Simulation summary

compound; space group; system; functional; remark; electron affinity (EA) [eV]; experiment
AgAsBa; P63/mmc, No. 194; (11-20) slab, 11.4-Å-thick slab; WC; -; 3.21; -
CaMg2Sb2; -; (0001)-oriented film, thickness ≈ 8 Å, Cd substituted for the outermost Mg; DFT-PBEsol; -; 3.52; -
InGaSe2; P-3m1; sheet, 3 layers; HSE03; doubtful; 4.35; -
litharge (lead(II) oxide); -; free-standing 2D crystal, 3 monolayers; PW91; -; 2.49; -
Hf2S6Zr; -; free-standing 2D crystal; DFT-PBE; -; 5.18; -
alpha-quartz silica; P3221, No. 154; (0001) slab, 5.4-Å-thick slab; DFT (LDA); -; 5.08; SiO2 (amorphous): electron affinity 0.9 eV (300 K, approximate)
cubic SrF2; Fm-3m; (111) surface, 6.7 Å film; DFT-PBEsol; -; 1.31; -
In4SSe2Te; -; free-standing 2D crystal; DFT-PBEsol; doubtful; 4.51; -
In6S2SeTe3; -; free-standing 2D crystal; DFT-PBEsol; doubtful; 4.13; -
BN (boron nitride); -; neutral V_B defect in a sheet, 32-atom simulation cell, biaxially strained in-plane by +1.6%; PBE0@PBE; -; 6.00; -
BiFS2Sr; P4/nmm, No. 129; free-standing 2D crystal, 2 monolayers; DFT (LDA); doubtful: the k-points may have missed a band edge, or a crossing of bands; 4.81; -
AlBiGaSb; R3m, No. 160; (11-20) slab, 9.0-Å-thick slab; DFT-PBEsol; -; 3.92; -
HfO2; P42/nmc; (100) surface, 3.6 Å film; revPBE; -; 1.98; HfO2 (phase not stated): electron affinity 2.7 eV
CdCl2; R-3m; sheet, 3 layers; DFT (LDA); -; 4.72; -
Hf2S4Te2Zr; -; neutral V_Hf defect in a sheet, 36-atom host supercell; HSE06@PBE; -; 5.78; -
PbSn4Se5; I4/mmm; (100) surface, 4.2 Å film; r2SCAN+rVV10; -; 3.54; -